DFT results

At the r2SCAN+rVV10 level, antipolar orthorhombic (Pbca) HfO2 with Zr on 25% of the cation sites (stress-free, one quasi-random Hf24Zr8O64 cell) shows a shortest pseudocubic lattice parameter of 5.002 angstrom, a pseudocubic lattice parameter bpc, with apc ≤ bpc ≤ cpc of 5.056 angstrom and a length of the longest pseudocubic cell edge of 5.229 angstrom.